Formula & Space group & Case & Functional & Mean in-plane normal stress in the tension-positive convention [GPa] \\
\hline
niobium tungsten molybdenum silicide NbW$_2$MoSi$_8$ & Cmmm & +3% biaxial strain in the (100) plane & DFT-r2SCAN & 14.36 \\
HfSiSe & P4/nmm & +2% biaxial strain in the (001) plane, other dimensions held & DFT-PBEsol & 5.680 \\